| Crystal | System | Method | Remark | E$_B$(Ta 4f7/2) (E$_F$ = 0, calibrated to one experimental line) [eV] |
|---|---|---|---|---|
| θ-TaN(0001), with a full layer of NH in the places of the next N | surface Ta atom (bonded to 6 N; 1.2 Å below the surface's top heavy atom; one of 12 alike) | r2SCAN ΔSCF on r2SCAN+rVV10 geometries | its lab check passed, but had no case like this; an idealized termination; the slab is probably too thin, so it may be 0.4 eV off; its calibration, in a metal, may not carry over | 22.22 |